{"compound": "NaTl2CrCl6", "space_group": "P-3m1, no. 164", "system": "(11-20) slab, 13.8 Å thick", "method": "vdW-DF", "electron affinity [eV]": 4.39}
{"compound": "NaO2Cl", "space_group": "C2/c, no. 15", "system": "(100) slab, 8.7 Å thick", "method": "HSE12", "electron affinity [eV]": 1.27}
{"compound": "KGeF3", "space_group": "P21/m, no. 11", "system": "(010) slab, 11.2 Å thick", "method": "SOGGA", "electron affinity [eV]": 1.69}
{"compound": "SrLaGaO4 (strontium lanthanum gallate)", "space_group": "I4mm, no. 107", "system": "(100) slab, 3.8 Å thick", "method": "r²SCAN+D3(BJ)-ATM", "electron affinity [eV]": 1.39}
{"compound": "ordered GeS0.25Se0.75", "system": "Te_{Se} center (site 1 of 2) in a sheet, dopant: Te, 8.33%", "method": "WC", "electron affinity [eV]": 3.42}
{"compound": "CsRbH2Cl4", "space_group": "I422, no. 97", "system": "(100) slab, 3.6 Å thick", "method": "PBEsol", "electron affinity [eV]": 1.60}
{"compound": "Ga2NAs", "space_group": "R3m, no. 160", "system": "(11-20) slab, 3.6 Å thick", "method": "r²SCAN+rVV10", "electron affinity [eV]": 3.35}
{"compound": "Na4BaAs2", "space_group": "R-3m", "system": "(11-20) surface, 12.5 Å film", "method": "r²SCAN", "electron affinity [eV]": 2.57}
{"compound": "CaHfO3 (calcium hafnate)", "space_group": "R-3, no. 148", "system": "(0001) slab, 10.1 Å thick", "method": "r²SCAN+D3(BJ)", "electron affinity [eV]": 0.41}
{"compound": "KCrOsO6", "space_group": "P312, no. 149", "system": "(11-20) slab, 5.1 Å thick", "method": "PBEsol", "remark": "not the ground state", "electron affinity [eV]": 4.68}
{"compound": "CsBeCl3", "space_group": "C2/m", "system": "(110) surface, 20.9 Å film", "method": "r²SCAN", "electron affinity [eV]": 0.56}
{"compound": "Sr3BeN2O", "space_group": "P4/mmm, no. 123", "system": "(110) slab, 10.6 Å thick", "method": "HSE06", "electron affinity [eV]": 1.52}
{"compound": "SnP2O6F2", "space_group": "P-3, no. 147", "system": "two-dimensional (2D) nanosheet, 2 layers thick", "method": "r²SCAN+D3(BJ)", "electron affinity [eV]": 3.50}
{"compound": "ilmenite-type zinc metasilicate", "system": "(11-20) slab, 9.5 Å thick", "method": "HISS", "electron affinity [eV]": 3.16}
{"compound": "CdBr2 (cadmium bromide)", "space_group": "R-3m, no. 166", "system": "two-dimensional (2D) nanosheet, 1-layer", "method": "HSE12s", "electron affinity [eV]": 3.56}
{"compound": "Lu2O2Se", "space_group": "P-3m1", "system": "(11-20) surface, 7.4 Å film", "method": "TM", "electron affinity [eV]": 2.65}